r2SCAN meta-GGA gives Yb2Pt(BO3)2 (P-1) a net magnetic moment of 0.18 μB/atom.
r2SCAN meta-GGA gives Ca2MnRh3Ge4 (P-4m2) a net magnetic moment of 0.00 μB/atom.
r2SCAN+U predicts that Ca2AlWO6 (P2_1/c) has a net magnetic moment of 0.10 μB/atom.
r2SCAN+rVV10 gives Cs2KCuCl6 (Fm-3m) a net magnetic moment of 0.00 μB/atom.
r2SCAN meta-GGA predicts that HfMnB4 (P6/mmm) has a net magnetic moment of 0.00 μB/atom.
r2SCAN+U predicts that Tl2HgNpI6 (R3) has a net magnetic moment of 0.30 μB/atom.
r2SCAN meta-GGA predicts that ZnRhTeO6 (P-31c) has a net magnetic moment of 0.11 μB/atom.
r2SCAN+U gives Ag(VO)2(PO4)2 (P2_1/c) a net magnetic moment of 0.00 μB/atom.
r2SCAN+U gives AlTiO3 (P1) a net magnetic moment of 0.00 μB/atom.
r2SCAN meta-GGA gives TiCo4Zn3 (I4/mmm) a net magnetic moment of 0.00 μB/atom.
r2SCAN+U predicts that AgCuMnCl6 (C2/c) has a net magnetic moment of 0.56 μB/atom.
r2SCAN+U+rVV10 gives Mn3In2F8 (C2/m) a net magnetic moment of 0.00 μB/atom.
r2SCAN meta-GGA predicts that TaVRhIr (I-4m2) has a net magnetic moment of 0.00 μB/atom.
r2SCAN meta-GGA gives Y3MnNi8 (R3m) a net magnetic moment of 0.45 μB/atom.
r2SCAN+rVV10 gives RbAgInBr6 (C2) a net magnetic moment of 0.00 μB/atom.
r2SCAN meta-GGA gives Fe2CuAl2 (R-3m) a net magnetic moment of 0.00 μB/atom.
r2SCAN meta-GGA predicts that YFe4B (P6/mmm) has a net magnetic moment of 1.40 μB/atom.
r2SCAN meta-GGA predicts that TaV4Fe5 (P4/mmm) has a net magnetic moment of 0.47 μB/atom.
r2SCAN meta-GGA gives Sr2EuSbO6 (P2_1/c) a net magnetic moment of 0.60 μB/atom.
r2SCAN meta-GGA gives LuFe4Al8 (I4/mmm) a net magnetic moment of 0.52 μB/atom.
r2SCAN meta-GGA predicts that Sc2Mn3Si (P6_3/mmc) has a net magnetic moment of 0.47 μB/atom.
r2SCAN+U+rVV10 gives K2Co(CO3)2·4H2O (P2_1/c) a net magnetic moment of 0.13 μB/atom.
r2SCAN meta-GGA predicts that V5Mo4Co (P4/mmm) has a net magnetic moment of 0.14 μB/atom.
r2SCAN+U predicts that CaV3(P2O7)2 (P2_1/c) has a net magnetic moment of 0.00 μB/atom.